Computed values

1. TaTiNb16 (space group C2/m): r2SCAN meta-GGA (remark: doubtful: it includes the strain energy of another functional's geometry) excess enthalpy over a mechanical mixture of I4/mmm TaNb8 and I4/mmm TiNb8 -1.053 meV per atom